Q: What does r2SCAN shifted to the HSE06 gap give for orthorhombic calcium scandate (CaSc2O4) [Cmcm, #63]?
A: The lowest photon energy with direct absorption coefficient α_dir ≥ 1 μm⁻¹ is 5.04 eV, the calculated onset–gap separation (E_onset − E_gap) is 0.55 eV, the lowest photon energy with direct absorption coefficient α_dir ≥ 10 μm⁻¹ is 5.80 eV, the α_direct at λ = 589 nm is 0.00 per μm and the ideal solar cell efficiency for a 0.5 μm thick absorber with direct absorption only is 0.0 %.

Task: estimate the r2SCAN shifted to the HSE06 gap result for triclinic Pr5Si2O17Se3F [P-1, #2] (remark: 4f levels left out).
Answer: lowest photon energy with direct absorption coefficient α_dir ≥ 1 μm⁻¹ 5.67 eV, calculated onset–gap separation (E_onset − E_gap) 0.09 eV, lowest photon energy with direct absorption coefficient α_dir ≥ 10 μm⁻¹ 6.24 eV, α_direct at λ = 589 nm 0.00 per μm and ideal solar cell efficiency for a 0.5 μm thick absorber with direct absorption only 0.0 %

Q: What does r2SCAN+rVV10 shifted to the HSE06 gap give for rhombohedral GdNa2CsBr6 [R3, #146]?
A: The lowest photon energy with direct absorption coefficient α_dir ≥ 1 μm⁻¹ is 5.43 eV, the calculated onset–gap separation (E_onset − E_gap) is 0.06 eV, the lowest photon energy with direct absorption coefficient α_dir ≥ 10 μm⁻¹ is 6.64 eV, the α_direct at λ = 589 nm is 0.00 per μm and the ideal solar cell efficiency for a 0.5 μm thick absorber with direct absorption only is 0.0 %.

Q: What does r2SCAN shifted to the HSE06 gap give for monoclinic Mg2Na2O3 [P21/c, #14]?
A: The lowest photon energy with direct absorption coefficient α_dir ≥ 1 μm⁻¹ is 4.44 eV, the calculated onset–gap separation (E_onset − E_gap) is 0.23 eV, the lowest photon energy with direct absorption coefficient α_dir ≥ 10 μm⁻¹ is 5.06 eV, the α_direct at λ = 589 nm is 0.00 per μm and the ideal solar cell efficiency for a 0.5 μm thick absorber with direct absorption only is 0.0 %.